At the r2SCAN+U level, orthorhombic CuPt$_{2}$RhO$_{6}$ (Cmmm) shows an enthalpy of formation of -0.75 eV/atom. At the r2SCAN meta-GGA level, hexagonal HfOs$_{2}$ (P6$_{3}$/mmc) shows a bulk elastic modulus of 290 GPa. According to r2SCAN+rVV10, orthorhombic K$_{2}$NaAlAs$_{2}$ (Ibam) has a VBM-referenced center of mass of the occupied As 4p partial DOS of -1.46 eV. According to r2SCAN+U shifted to the HSE06 gap, Sr2NiRhO6 (I4/m) has a calculated absorption edge offset above E$_{g}$ of 0.08 eV, a direct absorption onset at α = 10 μm⁻¹ of 1.56 eV, a direct absorption coefficient at 589 nm of 49 per μm and an ideal solar cell efficiency η (thickness L = 0.5 μm, direct absorption) of 31.3 %. At the r2SCAN meta-GGA level, GdNi5 (P6/mmm) shows an on-site magnetic moment m_Gd of 7.09 μB. According to r2SCAN+U+rVV10, monoclinic CrF$_{5}$ (C2/c) has an electron effective mass m$_{n}$* (density of states) of 8.3 m_0, a N$_{c}$ at 300 K of 6e+20 cm^-3, an E(next same-spin CB) − E(lowest CB) of 0.04 eV, an energy separation to the opposite-spin conduction band minimum of 0.85 eV, an effective mass (holes) of 17 m_0 and a valence-band density-of-states effective mass of 14 m_0. At the r2SCAN+rVV10 level, monoclinic BaNi$_{2}$ (P2$_{1}$/m) shows a principal EFG component V$_{zz}$ at the Ba site of -6.82 ×10²¹ V/m², an EFG asymmetry parameter η at the Ba site of 0.80, a size of the Ba NMR quadrupolar coupling C$_{Q}$ of 38.9 MHz and a frequency of the uppermost Ba NQR line of 21.4 MHz. At the r2SCAN meta-GGA level, cubic Cu$_{2}$O(SeO$_{3}$) shows an elastic constant C$_{11}$ of 99.1 GPa, an elastic constant C$_{12}$ of 51.0 GPa and an elastic constant C$_{44}$ of 28.5 GPa.